Simulation summary

amorphous multicomponent oxide with In, Ga and Zn cations in a mole ratio of 1:1:4, 11 O atoms (those within 4 Å of the defect) at an O vacancy (charge 0; the missing O was bonded to 1 In, 1 Ga and 1 Zn; nearest metals Ga at 1.4 Å, In at 1.8 Å, Zn at 2.5 Å, In at 3.5 Å and In at 3.5 Å) by r2SCAN meta-GGA (remark: not checked against measurements; a learned potential made the glass) -> mean initial-state O 1s binding-energy shift (relative to the same atoms without the defect) -0.03 eV